Computed values

Sr4Nb5O15 [C2/m]; r2SCAN meta-GGA; maximum zone-center phonon frequency without the nonanalytic correction: 754 cm-1
BiLa₂N [P4/nmm]; r2SCAN meta-GGA; maximum zone-center phonon frequency without the nonanalytic correction: 474 cm-1
BiPr₂N [P4/nmm]; r2SCAN meta-GGA; maximum zone-center phonon frequency without the nonanalytic correction: 495 cm-1